formula & symmetry & case & functional & remark & result \\
\hline
h-boron nitride & - & carbon–magnesium complex (C_B–Mg_B), at the experimental lattice parameters, charge state 0 & r2SCAN & such values missed their lab check & initial-state ΔBE(N 1s) vs. defect-free crystal (single atom at r = 1.0 Å from defect center) -0.36 eV; initial-state ΔBE(N 1s) vs. defect-free crystal (single atom at r = 1.9 Å from defect center) -2.37 eV; initial-state ΔBE(N 1s) vs. defect-free crystal (single atom at r = 2.2 Å from defect center) 1.24 eV; initial-state ΔBE(N 1s) vs. defect-free crystal (single atom at r = 2.4 Å from defect center) -2.55 eV; initial-state ΔBE(N 1s) vs. defect-free crystal (single atom at r = 3.0 Å from defect center) 1.37 eV; initial-state ΔBE(N 1s) vs. defect-free crystal (single atom at r = 3.1 Å from defect center) 1.06 eV \\
the reaction CHCCHCHCC* → CCCHCHCC* + H* on Rh(100) & - & - & rev-vdW-DF2 & - & TS C···H distance (bond cleavage) 1.56 Å; ν‡ (magnitude of the imaginary frequency, fixed slab) 811 cm-1; net adsorbate charge at the transition state from Bader analysis -0.93 e; zero-point vibrational energy correction to the forward reaction barrier -0.14 eV \\
the reaction N2H4* → 2 NH2* on Ru(0001) precovered with 9.8 CO per nm² & - & 1.02 nm² cell & harmonic transition-state theory on RPBE//rev-vdW-DF2 & - & base-10 logarithm of the forward reaction rate constant in s⁻¹ at 200 °C 5.5; base-10 logarithm of the forward reaction rate constant in s⁻¹ at 300 °C 6.9; base-10 logarithm of the forward reaction rate constant in s⁻¹ at 400 °C 8.0; log10 of the reverse reaction rate per site in s⁻¹ at unit coverages and 300 °C -3.5 \\
Ru adatom on monolayer WS2, biaxial tensile strain ε = 1.5%, single-adatom limit & - & - & r2SCAN+rVV10 & this method missed its lab check on barriers & minimum activation energy for surface diffusion by hopping 1.054 eV \\
a shorted capacitor of polar (Pca21) Hf0.5Zr0.5O2 (001) between Ti-ended TiN(111) electrodes & - & 8 cation planes thick, ordered alloy, rock-salt TiN strained to fit the film, single domain, polarization counted from cubic fluorite, with Al in place of all the outermost cations and 1/2 O removed for each outermost cation at its top interface, polarized away from the top interface & PBEsol on r2SCAN+rVV10 geometries & the same calculation in HSE06 missed its lab check; the film became distorted at an interface & φ_Bn at the interface where P points from the electrode into the film 1.35 eV; n-type Schottky barrier with polarisation pointing towards the interface 0.28 eV; p-type Schottky barrier with polarisation pointing away from the interface 2.67 eV; hole Schottky barrier height with polarization pointing toward the interface 3.74 eV \\
pyridine adsorbed on 4H-SiC(000-1), with one H on each top C atom & - & coverage 1.02 per nm², intact & RPBE-D3//r2SCAN+rVV10 & not checked against measurements & adsorption energy, negative when adsorption is favourable -0.45 eV \\
reaction Ir(Cp)* → Ir* + (Cp)* on Ir(111) precovered with 3.9 N per nm² & - & slab cell with a surface area of 1.03 nm² & rev-vdW-DF2 & this method puts whole depositions too far uphill & reaction energy for separately adsorbed reactants and products 1.23 eV \\
amorphous Ga-Zn mixed oxide with a molar Ga-to-Zn ratio of 1:2 & - & O atom (bonded to 3 Zn; 3.14 Å from the defect) at an O vacancy holding two H (charge 0; as two H on metals; the missing O was bonded to 1 Ga and 3 Zn; nearest metals Zn at 2.0 Å, Ga at 2.2 Å, Zn at 2.3 Å, Zn at 2.3 Å and Ga at 3.3 Å) & r2SCAN & not checked against measurements; a learned potential made the glass; with the core hole its sign may differ & ΔE_B(O 1s, initial state) with respect to the pristine-film O average -0.53 eV; O 1s binding energy shift in the initial-state approximation, relative to the same atom without the defect 0.21 eV \\
SiO2 on GaN(1-100) & - & N vacancy (charge +1; 0.6 Å into the GaN from the interface; nearest its centre are O at 0.1 Å, Si at 1.8 Å and Ga at 2.1 Å) in a stack & PBEsol on HSE06 geometries & atoms' shifts narrowly missed their lab check; one small model of the interface; atoms move off their sites & defect-induced initial-state O 1s core-level shift for one atom 0.1 Å from the defect center 2.93 eV; defect-induced initial-state Si 2p core-level shift for one atom 1.8 Å from the defect center 1.33 eV; defect-induced initial-state Ga 2p binding-energy shift averaged over 2 atoms 2.1 Å from the defect center (lower-valued of 2 site types at that distance) 0.85 eV; defect-induced Ga 2p core-level binding energy shift (initial-state approximation, single atom at 2.1 Å from the defect centre, higher-valued of 2 groups there) 0.92 eV; initial-state O 1s BE shift due to the defect for the atom with the lower of 2 distinct values 2.7 Å from its center 0.93 eV; defect-induced O 1s core-level binding energy shift (initial-state approximation, single atom at 2.7 Å from the defect centre, higher-valued of 2 groups there) 1.01 eV \\
sphalerite-type ZnS(110), clean surface & - & etch step ClF3(g) → ClF2 (on 1 S and 1 Zn) + F (on 1 Zn) (ClF3 breaking its Cl-F bond), 1.22 nm² slab cell & r2SCAN+rVV10 & not checked against measurements; a barrierless path may exist & activation energy from the adsorbed state 0.08 eV; apparent activation barrier relative to the separated reactants -1.15 eV; energy barrier for the back reaction 0.34 eV \\
rutile GeO2 & P42/mnm & Cd on Ge's site, charge -1, spin 1/2, about D2h symmetry, nucleus: Ge with 6 O at 1.83 to 1.93 Å, 2.92 Å from the atom with the most spin, mean of 2 alike & DD-PBE0 on HSE06 geometries & - & ⁷³Ge NQCC (eQV_zz/h) -29.2 MHz; atomic spin population (Voronoi partitioning) -0.003 electrons \\
monoclinic HfO2 & P21/c & Sr on Hf's site next to W on Hf's site, charge +1, spin 1/2, about C1 symmetry & PBEsol on HSE06 geometries & this charge is never the stable one & combined contribution of all hafnium atoms to the net spin magnetisation -0.02 electrons; combined contribution of all oxygen atoms to the net spin magnetisation 1.00 electrons; combined contribution of all strontium atoms to the net spin magnetisation 0.02 electrons; combined contribution of all tungsten atoms to the net spin magnetisation 0.00 electrons \\
α-cristobalite SiO2(101) with 4.9 single silanols per nm² & - & band of the C-C stretch of CH bonded to two C and Ru (the lower in wavenumber of 2 such; one mode per cell) at the reacting site before the step O-Ru(C5H5)* + HCOOH → O-Ru(O2CH)* + CpH (earlier: RuCp2 binds at O-H and loses Cp as CpH), 1.6 nm² cell & PBEsol & such values missed their lab check in r2SCAN+rVV10 & harm. freq. 1106 cm-1 \\
a shorted capacitor of wurtzite Zn0.67Mg0.33O (0001) between N-ended VN(111) electrodes & - & 8 cation planes thick, ordered alloy with zigzag chains of the rarer cation, rock-salt VN strained to fit the film, abrupt single-domain model & r2SCAN+rVV10 & not checked against measurements; an electrode reconstructed & out-of-plane internal field E_int in the film (positive if parallel to the polarization) 2.7 MV/cm \\
NiAl & Pm-3m & I trapped at a vacancy of Al, I next to 8 Ni and 6 Al, including the vacancy's formation, I taken from I2 gas, removed Al referred to the pure element & RPBE on rescaled r2SCAN geometries & not checked against measurements & dissolution energy neglecting zero-point vibrations 4.92 eV; energy of solution corrected for zero-point vibrations using r2SCAN frequencies 4.94 eV \\
tantalum (110) surface, bare before adsorption, with 26.1 × 10¹⁴ O atoms/cm² adsorbed & - & removal of one surface atom as TaO(g), 0.92 nm² slab cell & rev-vdW-DF2//r2SCAN+rVV10 & not checked against measurements; a rebuilt layer, which a real surface needn't reach; an upper bound & lowest removal energy found among the sites, with any ligands supplied by the surface 7.37 eV \\
a-InGaZnO4 & - & In atom (with a share of the trapped electrons; neighbours O at 2.10, 2.17, 2.21 and 2.33 Å; H at 1.93 Å; nearest metal In at 2.98 Å; 1.68 Å from the defect) at an O vacancy holding one H (charge -1; as H on metal; the missing O was bonded to 3 In; nearest metals In at 1.7 Å, In at 1.8 Å, In at 2.2 Å, Zn at 3.1 Å and In at 3.2 Å) & LAK ΔSCF on r2SCAN geometries & not checked against measurements; a learned potential made the glass; it may ionize in a larger cell; metals trap two of the electrons, and in HSE06 such forms are almost never as stable as charge +1; without the cell's charged background, about 0.2 eV higher per unit of positive charge & ΔBE(In 3d) relative to the In mean in the defect-free film -0.75 eV \\
Si0.5Ge0.5(100)-(2×1):H (one H per dimer atom) & - & etch step (*Ge)(*Si)(*SiH)Ge(OH) + H2O(g) → (*Si)(*SiH)Ge(OH)2 + *GeH (H2O breaking the Ge-Ge back bond), Ge centre, starting bond lengths Ge–O 1.81 Å, Ge–Si 2.40 Å, Ge–Si 2.47 Å, Ge–Ge 2.45 Å, 2.45 Å bond cleaved, surface area per cell 1.22 nm² & RPBE//r2SCAN+rVV10 & r2SCAN+rVV10 missed its lab check on barriers; one random arrangement of the alloy & activation energy from the adsorbed state 1.82 eV; transition state energy E_TS referenced to the free reactants 1.75 eV; energy barrier for the reverse reaction 0.74 eV \\
ordered Ga0.875Al0.125As & F-43m & hafnium on the aluminum site, chemically ordered alloy & HSE06 & - & r_min(Hf–As), charge state q = +1 2.59 Å; displacement of Hf from the lattice site in charge state +1 0.07 Å; r_min(Hf–As), charge state q = 0 2.58 Å; displacement of Hf from the lattice site in charge state 0 0.04 Å \\
Mo3Al & Pm-3n & dissolved Mn, rich limits from the elemental reference phases or the onset of spontaneous vacancy formation, neglecting secondary compound phases & RPBE on r2SCAN geometries & the same calculation in r2SCAN missed its lab check; this route is in doubt & Q (V_Mo mechanism, equilibrium, Mo-rich, from the most stable site) 6.06 eV; equilibrium activation energy Q for diffusion via Mo vacancies in the Al-rich limit, measured from its lowest-energy site 5.53 eV \\
gaseous SiF(NMe2)3 & - & name: tris(dimethylamino)fluorosilane & binary-encounter-Bethe (BEB) theory on G0W0 levels//ωB97X-D3(BJ) & not checked against measurements & total electron impact ionisation cross-section at 10 eV 0.570 Å²; total electron impact ionisation cross-section at 12 eV 1.48 Å²; total electron impact ionisation cross-section at 15 eV 3.73 Å²; total electron impact ionisation cross-section at 20 eV 9.92 Å²; total electron impact ionisation cross-section at 30 eV 19.4 Å²; total electron impact ionisation cross-section at 50 eV 27.4 Å² \\
a shorted capacitor of polar (Pca21) ZrO2 (001) between O-ended RuO2(100) electrodes & - & 8 cation planes thick, rutile RuO2 strained to fit the film, abrupt single-domain model, polarization counted from cubic fluorite, polarized from bottom to top, with one O moved from the film's outermost layer into the electrode at the top interface, one per 80 Å², neutral cell & LDA on r2SCAN+rVV10 geometries & the same calculation in r2SCAN+rVV10 missed its lab check; an electrode reconstructed; an energy is sensitive to spin; the film's middle turned into the tetragonal phase & total-energy change for uptake of that oxygen atom by the electrode 4.29 eV \\
adsorbed CH3CH(CH2)CH3 → adsorbed CH3C(CH2)CH3 + adsorbed H on η2-CuAl(001) with Al/Cu termination, lattice axes labelled so that b < c < a & - & - & rev-vdW-DF2 & the barrier may be too low, as DFT didn't follow the whole path & TS C···H distance (bond cleavage) 2.10 Å; ν‡ (magnitude of the imaginary frequency, fixed slab) 127 cm-1; net adsorbate charge at the transition state from Bader analysis -0.83 e; zero-point vibrational energy correction to the forward reaction barrier -0.14 eV \\
O vacancy with 2 N in place of 2 O beside it near the interface of amorphous Al2O3 on monolayer MoS2 & - & within non-crystalline Al2O3, 1.5 Å from interface no. 1 & TASK & one site in one model; includes a wider rearrangement of the stack; the same calculation in HSE06 missed its lab check & CTL (+1/0) referenced to the VBM of single-layer MoS2 1.16 eV \\